r2SCAN run on F diffusion along the coincidence interface of Ir(111) with O-terminated α-quartz SiO2(0001), matched at 13:4 surface cells, rotated by 13.9°, SiO2 strained by -0.4% and -0.4% (remark: this method missed its lab check; an idealized interface; metastable, as the host can rebuild around the defect; some host atoms leave their sites in the lowest form; the defect probably lies lower away from the interface) finished: segregation energy referenced to the solute's lowest-energy site in bulk Ir (negative values favor segregation) = -4.00 eV
r2SCAN run on S diffusion along the coherent interface of Ir(111) with Ru(0001), CSL-type match of 1:1 surface cells, in-plane rotation 0°, Ru strain 0.5% and 0.5% (remark: this method missed its lab check; an idealized interface) finished: segregation energy referenced to the solute's lowest-energy site in bulk Ir (negative values favor segregation) = -0.24 eV
PBEsol run on H solute at the Σ9 (221)[11̄0] STGB in fcc Ir, 1.13 solutes per nm² of boundary (remark: the same calculation in r2SCAN missed its lab check) finished: solute segregation energy from its most stable site in bulk Ir to the most favourable segregation site (negative for exothermic segregation) = -0.82 eV
r2SCAN run on Cl diffusion along the coincidence interface of Ir(111) with N-terminated wurtzite AlN(000-1), periodic interface cell with 4:3 surface cells, 30° between the lattices, AlN strain 1% × 1% (remark: this method missed its lab check; an idealized interface) finished: segregation energy referenced to the solute's lowest-energy site in bulk Ir (negative values favor segregation) = -2.68 eV